- R-3m RbLaS2(0001) grown on Fm-3m Li2O(111): r2SCAN+rVV10 work of interfacial separation 0.169 J m⁻², minimum atom–atom distance between film and substrate 2.58 Å, interface dipole (ID) -0.241 eV
- Sr<sub>2</sub>Ge(100)/cubic ZnS(110) heterointerface, fit 2: r2SCAN+rVV10 with HSE06 band edges band offset VBM(Sr<sub>2</sub>Ge) − VBM(ZnS) 1.81 eV, band offset CBM(Sr<sub>2</sub>Ge) − CBM(ZnS) -0.810 eV
- Pr<sub>2</sub>O<sub>2</sub>Se(01-11)/SrTiO<sub>3</sub>(100) heterointerface: r2SCAN+rVV10 with HSE06 band edges (remark: 4f levels left out) band offset VBM(Pr<sub>2</sub>O<sub>2</sub>Se) − VBM(SrTiO<sub>3</sub>) 1.48 eV, band offset CBM(Pr<sub>2</sub>O<sub>2</sub>Se) − CBM(SrTiO<sub>3</sub>) 1.15 eV
- TaN(10-10) (P-6m2) on an In<sub>2</sub>O<sub>3</sub>(110) substrate: r2SCAN+rVV10 (remark: this method failed a lab check: work of separation) work of interfacial separation 1.40 J m⁻²
- SnS<sub>2</sub>(0001)/MoO<sub>3</sub>(100) heterointerface: r2SCAN+rVV10 with HSE06 band edges band offset VBM(SnS<sub>2</sub>) − VBM(MoO<sub>3</sub>) 2.13 eV, band offset CBM(SnS<sub>2</sub>) − CBM(MoO<sub>3</sub>) 1.21 eV
- hexagonal C(0001)/PrSF(001) interface: r2SCAN+rVV10 with HSE06 band edges (remark: this method failed a lab check: a barrier's change between two metals on one substrate; 4f levels left out) electron injection barrier 0.0950 eV, hole injection barrier 1.98 eV
- Fm-3m MgSe(100) on R-3m CdCN2(01-12): r2SCAN+rVV10 work of interfacial separation 0.579 J m⁻², minimum atom–atom distance between film and substrate 2.23 Å, interface dipole (ID) 1.02 eV
- MoO<sub>3</sub>(100) on a VFeSb(110) substrate: r2SCAN+rVV10 work of interfacial separation 1.68 J m⁻², minimum atom–atom distance between film and substrate 1.82 Å, interface dipole (ID) 2.14 eV